Within r2SCAN+U, FeTe6O13 (R-3) is found to have a volume of 14.6 Å³/atom.
Zn2PI (I-42d) was studied in AMSET without the carriers' screening of phonons (r2SCAN's bands fitted to HSE06's, with spin-orbit coupling), where its mobility of holes at 900 K by AMSET equals 4 cm²/(V s), its peak power factor with holes at 900 K by AMSET equals 9.1 μW/(cm K²), its Seebeck coefficient with 10¹⁹ holes per cm³ at 900 K by AMSET equals 478 μV/K, its peak figure of merit with holes at 900 K for an assumed lattice equals 0.53, its mobility of holes at 900 K by AMSET along the second-best axis equals 4 cm²/(V s) and its rate at which polar phonons scatter holes in the pure crystal at 900 K equals 443.1 per ps.